{"formula": "orthorhombic Hf3ScTi2", "sg": "Amm2", "xc": "OFR2", "enthalpy of formation [eV atom⁻¹]": 0.03}
{"formula": "Li2HgSiS2Se2", "sg": "C2", "xc": "B3LYP+SOC", "calculated band gap [eV]": 2.59}
{"formula": "rhombohedral ordered Cd0.8Hg0.2S", "sg": "R3m", "case": "at 8 GPa", "xc": "HSE", "volume per atom [Å³ per atom]": 23.0}
{"formula": "A15 SnV3", "case": "+1% (001) biaxial strain", "xc": "CHGNet 0.3.0 (machine-learned potential)", "remark": "without LO-TO splitting", "highest Γ-point phonon frequency [cm⁻¹]": 220}